[PBEsol on HSE06 geometries] hafnium oxide HfO2 in Pca2_1, Hf vacancy defect (Vac_Hf), charge -3, spin 1/2, about C1 symmetry, nucleus: O with 2 Hf at 2.11 to 2.12 Å and 1 O at 2.20 Å, with the most spin (remark: this charge is never the stable one; the electron may be partly the host's own): isotropic ¹⁷O hyperfine coupling a = -26.3 MHz, axial ¹⁷O hyperfine coupling b (A∥ = a + 2b) = -101 MHz, quadrupole coupling eQVzz/h of ¹⁷O = -10.4 MHz, net spin on the atom (in its Voronoi cell) = 0.670 electrons
[r²SCAN on HSE06 geometries] α-Al2O3 in R-3c, Si on Al's site next to interstitial H, charge -1, spin 1/2, about C3 symmetry, nucleus: O with 4 Al at 1.85 to 1.98 Å, 3.94 Å from the atom with the most spin, mean of 3 alike (remark: in a test radical the isotropic part was over 25% off the all-electron value): isotropic ¹⁷O hyperfine coupling a = -5.20 MHz, axial ¹⁷O hyperfine coupling b (A∥ = a + 2b) = -0.45 MHz
[HSE06] low quartz (SiO2), Cu–N defect pair (Cu_i–N_O), charge -1, spin 1/2, about C1 symmetry, nucleus: O with 2 Si at 1.60 to 1.74 Å and 1 Cu at 2.36 Å, 2.36 Å from the atom with the most spin (remark: this charge is never the stable one): isotropic ¹⁷O hyperfine coupling a = -161 MHz, axial ¹⁷O hyperfine coupling b (A∥ = a + 2b) = -26.4 MHz, quadrupole coupling eQVzz/h of ¹⁷O = -4.36 MHz, field-gradient asymmetry η = 0.42, net spin on the atom (in its Voronoi cell) = 0.168 electrons, net s spin on the atom (in its PAW sphere) = 0.018 electrons
[PBEsol on HSE06 geometries] indium gallium zinc oxide InGaZnO4 in P2/m, vacancy–N defect pair (Vac_In–N_O), Ga and Zn ordered in rows, charge 0, spin 1, on the In site with 6 O at a mean 2.19 Å and the O site with 1 Ga and 3 In at a mean 2.15 Å, about C1 symmetry, nucleus: O with 1 Zn at 2.02 Å and 3 In at 2.13 to 2.17 Å, 2.97 Å from the atom with the most spin: isotropic ¹⁷O hyperfine coupling a = -10.5 MHz, axial ¹⁷O hyperfine coupling b (A∥ = a + 2b) = -2.05 MHz, quadrupole coupling eQVzz/h of ¹⁷O = 0.69 MHz, net spin on the atom (in its Voronoi cell) = 0.041 electrons
[DD-PBE0 on HSE06 geometries] wurtzite ZnO, vacancy–Si defect pair (Vac_Zn–Si_Zn), charge +1, spin 1/2, about C1 symmetry, nucleus: O with 4 Zn at 1.96 to 1.99 Å, 3.01 Å from the atom with the most spin: isotropic ¹⁷O hyperfine coupling a = -4.21 MHz, axial ¹⁷O hyperfine coupling b (A∥ = a + 2b) = -6.11 MHz, quadrupole coupling eQVzz/h of ¹⁷O = -0.61 MHz, net spin on the atom (in its Voronoi cell) = 0.033 electrons